Computed values

CdZnSeTe (11-20) surface [P3m1, no. 156], 4.3 Å film
functional: DFT (PBEsol)
surface energy: 0.3 J/m2

NiAs-type BiNi (10-10) surface, 10.7 Å film
functional: DFT (PBEsol)
surface energy: 0.9 J/m2

ZrSSe (110) surface [Imma, no. 74], 5.3 Å film
functional: PET-OMat-S (machine-learned potential)
surface energy: 0.4 J/m2

tr6-calcium disilicide (11-20) surface, 5.8 Å film
functional: r²SCAN+rVV10
remark: doubtful: it includes the strain energy of another functional's geometry
surface energy: 1.0 J/m2

Pt2SSe3 (010) surface [Cm, no. 8], 7.4 Å film
functional: DFT (PBEsol)
surface energy: 1.2 J/m2

rock-salt sodium bromide (110) surface, 4.2 Å film
functional: r2SCAN meta-GGA
surface energy: 0.3 J/m2
measured: NaBr (Fm-3m): surface energy 0.178 J/m² ((001) face, extrapolated to 0 K, cleavage or contact angle)

brannerite-type CdV2O6 [C2/m], (010) surface, 3.5 Å film
functional: vdW-DF-C09
remark: doubtful: it includes the strain energy of another functional's geometry
surface energy: 0.8 J/m2

GaAl3Sb4 (11-20) surface [R3m, no. 160], 6.6 Å film
functional: DFT-LDA
remark: doubtful: it includes the strain energy of another functional's geometry
surface energy: 0.7 J/m2

wolframite indium tantalate (010) surface, 11.6 Å film
functional: DFT (PBEsol)
surface energy: 0.9 J/m2

WIrO4 (100) surface [Cmmm, no. 65], 9.8 Å film
functional: DFT (PBEsol)
surface energy: 1.9 J/m2

TiCoSi (100) surface [Pnma, no. 62], 12.2 Å film
functional: MACE-MPA-0 (machine-learned potential)
surface energy: 2.8 J/m2

Sn2GeSeTe2 (11-20) surface [P3m1, no. 156], 8.5 Å film
functional: optB86b-vdW
remark: doubtful: it includes the strain energy of another functional's geometry
surface energy: 0.4 J/m2

GeSb2Te4 [R-3m], (0001) surface, 12.9 Å film
functional: PET-MAD-S 1.6 (machine-learned potential)
surface energy: 0.4 J/m2

Co3NiCu (010) surface [Imm2, no. 44], 7.1 Å film
functional: PET-OMat-S (machine-learned potential)
surface energy: 2.3 J/m2

LaPt2GeSi (010) surface [Pmm2, no. 25], 10.8 Å film
functional: DFT (PBEsol)
surface energy: 1.2 J/m2

Ta2GaC MAX phase (10-10) surface [P63/mmc, no. 194], 8.0 Å film
functional: DFT (PBEsol)
surface energy: 3.1 J/m2

Zr3CN2 (001) surface [Immm, no. 71], 4.9 Å film
functional: DFT (PBE)
remark: doubtful: it includes the strain energy of another functional's geometry
surface energy: 2.6 J/m2

2H-silver cobalt oxide (11-20) surface, 5.8 Å film
functional: MACE-MPA-0 (machine-learned potential)
surface energy: 0.9 J/m2

MgHgS2 [P4/mmm], (110) surface, 8.1 Å film
functional: DFT (PBEsol)
remark: doubtful: it includes the strain energy of another functional's geometry
surface energy: 0.4 J/m2

HgSiN2 (11-20) surface [P3m1, no. 156], 9.4 Å film
functional: PET-OMat-S (machine-learned potential)
remark: doubtful: the cells may differ in a second way, such as a distortion that only some of them made, so their differences needn't come from the stated change
surface energy: -1.0 J/m2

Ta2WN3 (10-10) surface [P-62m, no. 189], 8.9 Å film
functional: PET-MAD-S 1.6 (machine-learned potential)
surface energy: 3.0 J/m2

CuSi2P3 [P3m1], (11-20) surface, 3.7 Å film
functional: PET-MAD-S 1.6 (machine-learned potential)
surface energy: 0.5 J/m2

Cd2P3I (001) surface [C2/c, no. 15], 3.7 Å film
functional: MACE-MPA-0+D3(BJ) (machine-learned potential)
remark: doubtful
surface energy: 0.6 J/m2

zinc-blende mercury selenide (110) surface [F-43m, no. 216], 6.7 Å film
functional: DFT (PBEsol)
remark: doubtful: it includes the strain energy of another functional's geometry
surface energy: 0.2 J/m2